| Compound | Space group | Case | Functional | Remark | Result | observed |
|---|---|---|---|---|---|---|
| Pd4Se | P-42_1c | -0.5% biaxial strain in the (001) plane | DFT-PBEsol | - | volume 15.4 Å³/atom | - |
| MnCo | P-6m2 | -1.5% uniaxial strain along [0001] | DFT (r2SCAN) | - | volume 10.0 Å³/atom | - |
| Ge9Si7 | Pm | +1.2% biaxial strain in the (100) plane | DFT-PBEsol | - | lattice constant a 6.763 Å; lattice constant b 3.984 Å; lattice constant c 13.06 Å; density 4.013 g/cm³; mean distance to the nearest neighbour 2.403 Å; shortest distance from Si to its first shell of neighbours 2.372 Å | - |
| Co6AuGe4 | R-3m | - | DFT-PBE | - | energy of formation 0.00 eV/atom | - |
| TaNb2C3 | Immm | -1% biaxial strain in the (001) plane | PW91 | - | density of states within about 0.2 eV of the Fermi level 0.335 states/eV per atom; energy relative to the unstrained cell 4.492 meV/atom; mean in-plane stress, positive in tension -6.607 GPa | - |
| Re3Co3Pt2 | Amm2 | - | PET-OMat-S (machine-learned potential) | - | lowest optical phonon at the zone centre (negative if imaginary) 85.17 cm⁻¹ | - |
| BaSrVSnO6 | P3m1 | - | DFT-PBEsol | doubtful: it includes the strain energy of another functional's geometry | energy of formation -2.32 eV/atom | - |
| rock-salt YAs | Fm-3m | -0.75% uniaxial strain along [001] | DFT-PBEsol | - | density 5.771 g/cm³; mean distance to the nearest neighbour 2.851 Å; shortest distance from As to its first shell of neighbours 2.851 Å; longest distance from As to its first shell of neighbours 2.875 Å; mean transverse strain 0.080 % | unstrained YAs (cubic, Fm-3m): density 5.59 g/cm³ |